Simulation summary

Within PBEsol, CoNi3Si8 (Cmmm) is found to have a density of states within about 0.4 eV of the Fermi energy of 0.221 states/eV per atom. A neutral In-on-Ga antisite in In3GaSe4 (P3m1) (32-atom cell) was studied in PBE+D3, where its calculated largest eigenvalue gap in the neighborhood of the Fermi level equals 0.388 eV and its calculated HOMO-LUMO gap equals 0.388 eV. Within PBEsol, the BGaInP3 (11-20) surface (P3m1) (3.7 Å slab) is found to have an ionisation energy of 5.52 eV. Sn3Ge6SeS5Te3 (P31m) was studied in PBE, where its crystal density equals 5.136 g cm⁻³, its ⟨dNN⟩ equals 2.721 Å, its unit cell dimension a equals 7.044 Å, its c-axis length equals 10.64 Å, its mean interatomic distance between selenium and its 3 nearest neighbouring atoms equals 2.757 Å and its mean interatomic distance between sulfur and its 3 nearest neighbouring atoms equals 2.676 Å. An atomically thin sheet of cadmium dichloride (R-3m) (1 layer thick) was studied in HSE06@PBE, where its EA equals 3.70 eV. Al5AsN2P2 (R3m) was studied in SevenNet-0 (machine-learned potential), where its elastic modulus C44 equals 35.02 GPa, its polycrystalline Poisson's ratio ν (Hill average) equals 0.341, its Vickers hardness predicted by an empirical model equals 5.024 GPa, its polycrystalline longitudinal elastic wave velocity vl equals 6.786 km/s, its transverse acoustic velocity vT in polycrystalline form equals 3.334 km/s and its Debye temperature from elastic wave velocities equals 436.6 K. The point defect Zn_Cd in sphalerite-type cadmium(II) selenide (1 of 16 replaced) was studied in HSE06+D3(BJ), where its calculated HOMO-LUMO gap equals 1.694 eV. Within r²SCAN, the neutral point defect v_Cr in cadmium thiochromite thiospinel (28-site supercell) is found to have a net μ_spin per cell of 18 μ_B and a largest local spin magnetic moment μ_spin of 2.800 μ_B. the ClTeY (11-20) surface (P6_3mc) (8.5 Å slab) was studied in PBEsol, where its calculated energy gap equals 1.64 eV. The neutral point defect O_i in ruthenia (P4_2/mnm) (24-site supercell) was studied in r²SCAN, where its density of states within about 0.4 eV of the Fermi energy equals 0.574 states/eV per atom. CdMgO4SnZn (Pmmm) was studied in PBEsol, where its crystal density equals 6.468 g cm⁻³, its ⟨dNN⟩ equals 2.307 Å, its unit cell dimension a equals 4.614 Å, its unit-cell parameter b equals 4.623 Å, its c-axis length equals 4.632 Å and its mean interatomic distance between magnesium and its 6 nearest neighbouring atoms equals 2.311 Å. Within PBE, hexagonal tungsten silicide (remark: doubtful: the gap is so narrow that the bands may be crossed or inverted) is found to have a calculated lowest direct band-gap energy E_dir of 0.648 eV. Within r²SCAN, the (11-20) surface of Al3PAs2 (P3m1) (9.9 Å film) is found to have an ionisation energy of 5.73 eV. The neutral point defect v_B in w-boron nitride (B-rich case, periodic cell with 36 atoms) was studied in PET-OMat-S (machine-learned potential), where its E_form equals 8.00 eV. Within MACE-MPA-0+D3(BJ) (machine-learned potential), AlCu2InO4 (C2/m) is found to have an E_form of -1.69 eV/atom. Within PBE, C substituting for N in Sr2NBr (R-3m) (1 in 7) is found to have a substitutional energy of 3.48 eV. the arsenopyrite-type RuSbTe (001) surface (P2_1/c) (12.1 Å slab) was studied in r²SCAN (remark: doubtful: it includes the strain energy of another functional's geometry), where its γ_surf equals 1.01 J m⁻². Within LDA, the MnP-type nickel monogermanide (100) surface (10.5 Å slab) is found to have a density of states within about 0.2 eV of the Fermi energy of 0.435 states/eV per atom. Within rev-vdW-DF2, the (001) surface of karrooite (MgTi2O5) (Cmcm) (5.1 Å film) is found to have an ionisation energy of 6.29 eV. Within r²SCAN, the rocksalt barium monosulfide (110) surface (Fm-3m) (6.8 Å slab) is found to have an ionisation energy of 3.59 eV. Experimentally, BaS (cubic, Fm-3m) has an ionisation energy of 4.9 eV (298 K, photoelectric threshold). Within PBE, the neutral point defect Ge_Al in AlGeNa (P4/nmm) (24-site supercell) is found to have an average displacement of first-nearest-neighbor atoms away from the defect site of 0.035 Å and a maximum change in position of a host atom of 0.058 Å. The (11-20) surface of GaAlNP (R3m) (5.2 Å film) was studied in r²SCAN, where its E_vac − EF equals 4.61 eV. Within LDA, BrPZn2 (R3m) (remark: doubtful) is found to have a polycrystalline shear modulus in the Voigt-Reuss-Hill approximation of 14.51 GPa, an E_Hill of 39.11 GPa, an elastic modulus C11 of 98.94 GPa, an elastic modulus C12 of 65.16 GPa, an elastic modulus C13 of 14.96 GPa and an elastic modulus C33 of 48.32 GPa. Within PBE+D3(BJ), an atomically thin sheet of CeI2LaTe (R3m) (N = 2 layers) is found to have a cleavage energy of 0.25 J m⁻². Within PBEsol, the Cd5SSe2Te2 (11-20) surface (R3m) (8.9 Å slab) is found to have an ionisation energy of 5.59 eV. dipotassium fluorophosphate (Pnma) was studied in PBEsol, where its me* equals 0.52 m0. Al3As4P2Sb3 (Cm) was studied in PBEsol, where its volume equals 23.7 Å³ per atom. Within WC, Mn2Ni5Pt (P4/mmm) is found to have a density of states within about 0.4 eV of the Fermi energy of 1.125 states/eV per atom, a spin polarization near EF of 13.01 % and a largest local spin magnetic moment μ_spin of 3.276 μ_B. AgCo4Pd3 (R-3m) was studied in PBEsol, where its magnetic moment equals 0.98 Bohr magnetons per atom. Within PBEsol, Mn3Sn (P6_3/mmc) is found to have a magnetic moment of 1.25 Bohr magnetons per atom. Cd2MgSe4Zn (Amm2) was studied in r²SCAN, where its unit cell dimension a equals 4.213 Å, its unit-cell parameter b equals 8.442 Å and its c-axis length equals 11.95 Å. the BC2N (110) surface (P222_1) (10.2 Å slab) was studied in MS2, where its EA equals 4.95 eV.